Computed values

With PBEsol, we obtain for the (111) surface of vacancy-ordered double perovskite Cs2SnBr6 in Fm-3m (12.5 Å film) a valence band maximum below the vacuum level of 6.27 eV. With EAM (force field), we obtain for CoCuNi(110) in I4mm, #107 (8.7 Å film) a surface energy σ of 1.82 J m-2.